Task: estimate the HSE06//r2SCAN+rVV10 result for the SrO-terminated (001) face of tetragonal SrTiO3, bare to begin with, after each of 9.9 O per nm² is replaced by 2 F (1.21 nm² surface cell) (remark: a rebuilt layer, which a real surface needn't reach).
Answer: vacuum-level shift ΔE_vac from the unmodified surface, with the slab-interior potential as reference 1.65 eV

Q: What does r2SCAN ΔSCF on r2SCAN+rVV10 geometries give for a surface Hf atom (bonded to 6 O, and to N of the adsorbate; 1.0 Å below the adsorbate-free surface's top heavy atom; one of 2 alike) beside intact adsorbed Hf(NMe2)4 on hydroxylated monoclinic HfO2(001) surface (7.6 bridging OH/nm²) (coverage = 0.95/nm2) (remark: its lab check passed, but had no case like this; its calibration, in a metal, may not carry over; at best metastable, as a reacted form is lower; less sure for a transition metal in a compound)?
A: The binding energy Eb of the hafnium 4f7/2 level with respect to the vacuum level of the surface without adsorbates (calibrated to one measured line) is 21.24 eV.

Task: estimate the rev-vdW-DF2 result for the surface reaction SiH2Cl2* → SiH2Cl* + Cl* on silicon-terminated NiSi2(111) precovered with 5.2 CH2CHCH2/nm² (surface cell area 1.15 nm²) (remark: this method missed its lab check on clean surfaces' barriers; the layer has a lower arrangement that the search missed; the surface itself rearranges; the layer rearranges into a higher form than its reference, and a lower one may exist; the search may have missed a lower arrangement of the layer; the barrier may be too low, as DFT didn't follow the whole path).
Answer: apparent activation barrier, referenced to the gas-phase reactant 1.25 eV

Q: What does r2SCAN give for CoSi2(111)/wurtzite AlN(000-1) coincidence interface with Si and N terminations respectively, Al on a Si site (solute in place of Si, 0.6 Å away from the interface plane, areal density one solute per 1.10 nm², 9:13 cell matching, rotation angle 13.9°, AlN in-plane strains of 0.7% and 0.7%) (remark: not checked against measurements; an idealized interface, with no sites tried inside the AlN)?
A: The impurity segregation energy with respect to a substitutional lattice site in bulk CoSi2 (negative if bound) is -1.00 eV.

Task: estimate the r2SCAN ΔSCF on r2SCAN+rVV10 geometries result for an N atom (in C2H6N; bonded to 2 C, and to Si of the surface) of reacted Zr(NMe2)4 (split into C6H18FN3Zr (with F from the slab, with no bond to the surface) and C2H6N (on Si)) on β-Si3N4(0001) with 6.0 F and 6.0 NH per nm² (coverage = 0.67/nm2) (remark: its lab check passed, but had no case like this; other products may be lower).
Answer: binding energy Eb of the nitrogen 1s level with respect to the vacuum level of the surface without adsorbates (calibrated to one measured line) 403.80 eV, ΔBE(N 1s) vs. the substrate peak 1.08 eV, initial-state contribution to the substrate-referenced nitrogen 1s binding-energy shift 0.69 eV and screening component of the substrate-referenced nitrogen 1s binding-energy shift 0.39 eV

Task: estimate the r2SCAN+rVV10 result for the band of the rock of CH3 bonded to Ru and Si (the 3rd highest in wavenumber of 3 such; 2 modes per cell) at the reacting site before the step SiMe3* → SiMe2* + Me* (earlier: SiMe3(NMe2) dissociates at its bond to NMe2) on clean (0001) surface of ruthenium (cell area 1.0 nm²) (remark: such values missed their lab check in r2SCAN+rVV10).
Answer: intensity-weighted centroid of the harmonic frequencies 697 cm-1 and harmonic wavenumber after deuteration (H → D) 522 cm-1

Task: estimate the RPBE ΔSCF on r2SCAN+rVV10 geometries result for a Ga atom (in C4H10Ga; bonded to 2 C, and to N and Ti of the surface) of the adsorbed product of the step GaEt3 → GaEt2* + Et* on clean (100) surface of TiN (coverage = 0.86/nm2) (remark: its lab check passed, but had no case like this; its calibration, in a metal, may not carry over; the product may have lower forms).
Answer: Ga 2p3/2 core-level binding energy relative to EF (calibrated against one experimental peak) 1116.22 eV

Task: estimate the B2GP-PLYP-D3(BJ)//ωB97X-D3(BJ) result for the gas-phase dissociative ionization e⁻ + ZrH(vinyl)3 → Zr(vinyl)3⁺ (rearranged) + H + 2 e⁻ (remark: not checked against measurements).
Answer: Eth (thermochemical, 0 K) 8.69 eV

Q: What does r2SCAN+rVV10 give for the reaction W(CO)6 → W(CO)5* + CO* (dissociative adsorption) on adsorbate-free Ag(111) (1.15 nm² surface cell) (remark: this method missed its lab check on barriers)?
A: The activation energy with respect to the adsorbed reactant is 0.85 eV, the transition-state energy relative to the separated reactants is 0.40 eV, the ΔE‡_rev is 1.01 eV and the ΔE‡_overall, largest rise from any state to a subsequent one is 0.85 eV.

Task: estimate the r2SCAN on r2SCAN+rVV10 geometries result for an O atom (in HO4Ru; bonded to Ru) of reacted RuO4 (turned into HO4Ru (with H from the slab, on Ge)) on (OH + H)/Ge(100)-(2×1) (one pair per dimer, all OH on one side of the row) (coverage = 0.78/nm2) (remark: other products may be lower).
Answer: ground-state QTAIM charge of O -0.63 e

Task: estimate the rev-vdW-DF2 result for MoH2Cp2 adsorbed on Si-terminated tetragonal MoSi2(112) precovered with 6.1 Cl per nm² (surface cell area 1.65 nm²) (remark: the surface itself rearranges; includes a transfer of charge that depends on the cell, and is probably overstated; the search may have missed a lower arrangement of the layer; may include a further rebuilding of the surface).
Answer: q_Bader(ads) 0.47 e, work function change upon adsorption, ΔΦ -1.15 eV and largest harmonic frequency of the adsorbed species 3172 cm-1

Task: estimate the r2SCAN result for the (1 1 1) facet of BN (F-43m, no. 216) (relaxed 1×1 slab, thickness 18.8 Å, interlayer spacing at the cut 1.56 Å, one side B-terminated and the other N-terminated) (remark: may depend on the slab's thickness; the slab has begun to turn into another phase).
Answer: vacuum work function (on the side cut with B outermost) 3.69 eV and vacuum work function (on the side cut with N outermost) 5.61 eV

Q: What does r2SCAN with half a core hole give for an O atom (of a hydroxyl; neighbours Zn at 2.00 Å (which has 4 O), In at 2.17 Å (6 O), In at 2.24 Å (6 O); H at 1.020 Å; 1.02 Å from the defect) at interstitial H (charge +1; as a hydroxyl; nearest metals Zn at 2.3 Å, Zn at 2.4 Å, In at 2.4 Å, Zn at 2.4 Å and In at 2.8 Å) in In-Zn-O in the amorphous phase (In:Zn at. ratio 1:2) (remark: such values missed their lab check; a learned potential made the glass)?
A: The chemical shift of the O K absorption edge onset vs. the same atom with the defect absent is 1.81 eV and the shift of the intensity-weighted mean energy of the O K-edge absorption vs. the same atom with the defect absent is 1.77 eV.

Task: estimate the HSE06 on r2SCAN geometries result for an O atom (bonded to 3 In and 1 Zn; 3.02 Å from the defect) at interstitial H (charge -1; as a hydroxyl; nearest metals In at 2.7 Å, In at 2.8 Å, Zn at 2.9 Å, In at 3.2 Å and In at 3.3 Å) in amorphous In-Ga-Zn-O (In:Ga:Zn = 10:1:1) (remark: such values missed their lab check; a learned potential made the glass; it may ionize in a larger cell; metals trap two of the electrons, and in HSE06 such forms are almost never as stable as charge +1).
Answer: nuclear quadrupole coupling constant C_Q of ¹⁷O -1.29 MHz

Task: estimate the r2SCAN+rVV10 result for Mg(η5-C5H5)2 on clean titanium (0001) (molecular adsorption, coverage 0.84 nm⁻²) (remark: the slab's magnetism is unchecked; the slab's magnetism is probably much exaggerated; at best metastable, as a reacted form is lower in r2SCAN+rVV10; some Bader basins are ill defined).
Answer: total Bader charge summed over the adsorbate atoms, net of nuclear charge -2.17 e

Task: estimate the r2SCAN+rVV10 result for Ca-doped polar orthorhombic HfO2 (Pca2₁) with Ca on 6.25% of cation sites and charge-compensating vacancies on 3.12% of O sites (on a (001) polar-phase template at +2% epitaxial strain, in its own energetically favored orientation, one Hf30Ca2O62 quasirandom configuration) (remark: not checked against measurements).
Answer: energy difference from the polar Pca2_1 film, E − E_film(Pca2_1) -19.1 meV per formula unit